DFT results

wurtzite AlN with Y on 8.33% of the cation sites, with the dopants filling whole columns along c, stress-free, Al44Y4N48 cell by HSE06 on r²SCAN+rVV10 geometries (remark: this method missed its lab check) -> calculated bandgap energy (counting any defect levels) 5.23 eV
bare TiN(100), bis(cyclopentadienyl)ruthenium adsorbed on a full inhibitor layer of aniline (bound by aniline → C6H6N* + ½ H2; 4.5 per nm²), less one molecule per cell,, 1.78 nm² cell by transition-state theory on rev-vdW-DF2//r²SCAN+rVV10 (remark: not checked against measurements; with estimated vibrations) -> Arrhenius E_des for intact molecular desorption at 250 °C 1.03 eV, common logarithm of k_des in s⁻¹ for the molecularly adsorbed species leaving intact at 150 °C 4.0, common logarithm of k_des in s⁻¹ for the molecularly adsorbed species leaving intact at 250 °C 6.4, common logarithm of k_des in s⁻¹ for the molecularly adsorbed species leaving intact at 350 °C 8.0
the gas-phase dissociative electron attachment e⁻ + SbCl2Br → SbCl2⁻ + Br by r²SCAN-D4//ωB97X-D3(BJ) (remark: not checked against measurements; a ground state's spin is unsure) -> Eth (thermochemical, 0 K) 1.12 eV
fragmentation of surface-bound Mo(NH2)Cl into surface-bound MoCl and NH2 on the (001) face of beta-Mo2N terminated by molybdenum and nitrogen by rev-vdW-DF2 (remark: this method missed its lab check; the program warned about an electronic state) -> forward activation barrier from the adsorbed reactant 1.18 eV